Computed values

- KLiNb2O6 (space group C2, #5), Zr_Nb (site 1 of 2), substituted fraction x = 1/6: r²SCAN a 5.294 Å, lattice constant b 9.878 Å, lattice constant c 5.482 Å, mean dopant–neighbour distance over the 6 closest atoms 2.083 Å, lattice volume change on a per-atom basis 3.276 %